Ir3Si2 (space group P-3m1), (11-20) surface, 4.0 Å film
functional: r2SCAN
mean density of states in a window of roughly ±0.2 eV centred on EF: 0.831 states/eV per atom

NdRhSi3 (space group I4mm, tetragonal)
functional: r2SCAN
mean density of states in a window of roughly ±0.2 eV centred on EF: 0.394 states/eV per atom
spin polarization P close to the Fermi level: 24.03 %
highest spin magnetic moment among all atomic sites: 2.804 μB

(110)-oriented Hf4ZrRh surface (space group P4/mmm, tetragonal), d_slab = 4.5 Å
functional: r2SCAN
mean density of states in a window of roughly ±0.2 eV centred on EF: 0.981 states/eV per atom

(110)-oriented ZrPd5In4 surface (space group P4/mmm, tetragonal), d_slab = 4.7 Å
functional: HSE06
mean density of states in a window of roughly ±0.2 eV centred on EF: 0.402 states/eV per atom

(10-10)-oriented Ag3CuIn3 surface (space group P6_3/mmc, hexagonal), d_slab = 14.4 Å
functional: r2SCAN
mean density of states in a window of roughly ±0.2 eV centred on EF: 0.349 states/eV per atom

(110)-oriented ThAu2In surface (space group Fm-3m, cubic), d_slab = 5.0 Å
functional: HSE06
remark: doubtful
mean density of states in a window of roughly ±0.2 eV centred on EF: 0.507 states/eV per atom

BaMgPt2Al (space group I-4m2), (100) surface, 8.6 Å film
functional: HSE06
remark: doubtful
mean density of states in a window of roughly ±0.2 eV centred on EF: 0.399 states/eV per atom

(10-10)-oriented MgNi4Ga3 surface (space group R-3m, rhombohedral), d_slab = 4.7 Å
functional: r2SCAN+rVV10
remark: doubtful: the cells may differ in a second way, such as a distortion that only some of them made, so their differences needn't come from the stated change
mean density of states in a window of roughly ±0.2 eV centred on EF: 0.585 states/eV per atom

(10-10)-oriented Mg3Ag2Ga4Al2 surface (space group P-3m1, trigonal), d_slab = 7.6 Å
functional: LDA
mean density of states in a window of roughly ±0.2 eV centred on EF: 0.389 states/eV per atom

(110)-oriented Pt2Pd3Cu surface (space group P4/mmm, tetragonal), d_slab = 7.8 Å
functional: r2SCAN+SOC
mean density of states in a window of roughly ±0.2 eV centred on EF: 1.200 states/eV per atom

CeAl, (110)-cut slab, roughly 9 angstroms thick
functional: rVV10
mean density of states in a window of roughly ±0.2 eV centred on EF: 2.705 states/eV per atom
spin polarization P close to the Fermi level: 60.41 %
highest spin magnetic moment among all atomic sites: 1.015 μB

RuCo2Ni2Al5 (space group Amm2), (010) surface, 4.0 Å film
functional: HSE06
mean density of states in a window of roughly ±0.2 eV centred on EF: 0.262 states/eV per atom
spin polarization P close to the Fermi level: 16.22 %
highest spin magnetic moment among all atomic sites: 2.028 μB